## O-site Cl dopant in amorphous InGaZnO (In/Ga/Zn = 1/2/1), O site with initial bond lengths O–Ga = 1.95 and 1.98 Å, O–Zn = 2.03 Å, O–In = 2.16 Å
HSE06 (relaxed in HSE06) results
remark: a learned potential made the glass; not checked against measurements; one site in one model; may include the glass's own relaxation
Fermi level, counted upwards from the conduction band minimum, at which the ion takes two electrons and parts into a neutral O vacancy and a distant ion (charge +1): 0.43 eV

## O-site F dopant in amorphous InGaZnO (In/Ga/Zn = 2/1/2), O site originally coordinated by Ga (1.90 Å) and two In (2.04 and 2.11 Å)
DFT (r2SCAN) results
remark: a learned potential made the glass; not checked against measurements; one site in one model
Fermi level, counted upwards from the conduction band minimum, at which the ion takes two electrons and parts into a neutral O vacancy and a distant ion (charge +1): 0.63 eV

## O-site Cl in amorphous In-Zn mixed oxide ([In]:[Zn] = 1:2), O site, originally CN = 4 with r(Zn–O) = 2.02, 2.04 Å and r(In–O) = 2.09, 2.16 Å
DD-PBE0 results
remark: a learned potential made the glass; not checked against measurements; one site in one model
Fermi level, counted upwards from the conduction band minimum, at which the ion takes two electrons and parts into a neutral O vacancy and a distant ion (charge +1): 0.08 eV

## O-site F dopant in amorphous InGaZnO (In/Ga/Zn = 3/1/2), fourfold O site in the pristine host, with Ga at 1.95 Å and In at 2.08, 2.19 and 2.27 Å
HISS results
remark: a learned potential made the glass; not checked against measurements; one site in one model
Fermi level, counted upwards from the conduction band minimum, at which the ion takes two electrons and parts into a neutral O vacancy and a distant ion (charge +1): -0.37 eV

## O-site F in amorphous In-Zn mixed oxide ([In]:[Zn] = 1:5), at an O site with original Zn–O bond lengths of 1.95, 1.96, 1.96 and 2.01 Å
HSE06 (relaxed in HSE06) results
remark: a learned potential made the glass; not checked against measurements; one site in one model
Fermi level, counted upwards from the conduction band minimum, at which the ion takes two electrons and parts into a neutral O vacancy and a distant ion (charge +1): 0.58 eV

## O-site F dopant in amorphous InGaZnO (In/Ga/Zn = 3/1/1), at an O site with original In–O bond lengths of 2.10, 2.18, 2.23 and 2.40 Å
DD-PBE0 results
remark: a learned potential made the glass; not checked against measurements; one site in one model; includes a lasting rearrangement of the glass
Fermi level, counted upwards from the conduction band minimum, at which the ion takes two electrons and parts into a neutral O vacancy and a distant ion (charge +1): 0.61 eV

## F on O's site in amorphous In-Ga oxide (In:Ga = 1:1), at an O site originally bonded to Ga at 2.02 Å, In at 2.09 Å, In at 2.17 Å, In at 2.33 Å
HISS results
remark: a learned potential made the glass; not checked against measurements; one site in one model
Fermi level, counted upwards from the conduction band minimum, at which the ion takes two electrons and parts into a neutral O vacancy and a distant ion (charge +1): -0.16 eV

## F on O's site in amorphous Ga2O3, at an O site originally bonded to Ga at 1.81 Å, Ga at 1.87 Å, Ga at 1.92 Å
hybrid DFT (HSE06) results
remark: a learned potential made the glass; not checked against measurements; one site in one model
Fermi level, counted upwards from the conduction band minimum, at which the ion takes two electrons and parts into a neutral O vacancy and a distant ion (charge +1): -0.08 eV

## chlorine incorporated in place of oxygen in an amorphous InGaZnO<sub>4</sub> network quenched at 3 kelvin per picosecond, O site originally coordinated by Zn (1.99 Å) and two In (2.03 and 2.05 Å)
hybrid DFT (HSE06) results
remark: a learned potential made the glass; not checked against measurements; one site in one model; may include the glass's own relaxation
Fermi level, counted upwards from the conduction band minimum, at which the ion takes two electrons and parts into a neutral O vacancy and a distant ion (charge +1): 0.25 eV

## O-site F in amorphous In-Ga mixed oxide ([In]:[Ga] = 1:2), original local environment of the O site: 2 Ga at 1.85 and 2.21 Å, 2 In at 2.12 and 2.19 Å
HSE06 (relaxed in HSE06) results
remark: a learned potential made the glass; not checked against measurements; one site in one model
Fermi level, counted upwards from the conduction band minimum, at which the ion takes two electrons and parts into a neutral O vacancy and a distant ion (charge +1): 0.27 eV

## O-site F in amorphous Ga-Zn mixed oxide ([Ga]:[Zn] = 1:5), at an O site with original Zn–O bond lengths of 1.82, 2.05, 2.12 and 2.18 Å
DD-PBE0 results
remark: a learned potential made the glass; not checked against measurements; one site in one model
Fermi level, counted upwards from the conduction band minimum, at which the ion takes two electrons and parts into a neutral O vacancy and a distant ion (charge +1): -0.25 eV